substrate-free Hf0.5Zr0.5O2 film with a thickness of 6 cation layers, cut parallel to the (010) plane of the polar Pca21 crystal, bare slab in a 1×2 supercell, with c as the polar axis and Hf planes alternating with Zr planes; r²SCAN+rVV10 (remark: not checked against measurements; it may have no barrier to the lower form; only metastable); surface stress perpendicular to the cell's 5.06 Å edge (positive if tensile) 2.37 N/m; magnitude of the shear surface stress along the cell's 5.06 Å edge 0.21 N/m
substrate-free ZrO2 film with a thickness of 8 cation layers, cut parallel to the (101) plane of the polar Pca21 crystal, polar along c, 1×2 lateral cell, O²⁻ excess on the positive face and equal deficit on the negative face, each 1 per 74 Å²; r²SCAN+rVV10 (remark: not checked against measurements); surface stress perpendicular to the cell's 5.06 Å edge (positive if tensile) 4.69 N/m; magnitude of the shear surface stress along the cell's 5.06 Å edge 0.03 N/m